formula, space group, method, bulk modulus B0 [GPa]
FeNi₇, #225, GGA-PBEsol, 229